ordered W0.25Mo0.75SeTe [Cm], freestanding sheet, number of layers: 1
functional: r2SCAN+D3(BJ)-ATM
remark: doubtful
E_vac − E_CBM: 4.28 eV